Calculated properties

formula & case & theory & remark & calculated shift in band-gap energy when the undoped host is given as many electrons, balanced by a uniform positive background charge [eV] & conductivity effective mass of the undoped host with an equal electron concentration in jellium [m_e] & unscreened ħω_p (undoped host, same electron count, jellium background) [eV] \\
\hline
cubic SrTiO$_3$ (Pm-3m) with H at 2.08% of the O positions and a dopant density of 1.0 × 10²¹ /cm³ & periodic array of neutral dopants, at the undoped r2SCAN lattice, no spin-orbit coupling & TASK on r²SCAN geometries & the same calculation in HSE06 missed its lab check & 0.101 & 0.763 & 1.38 \\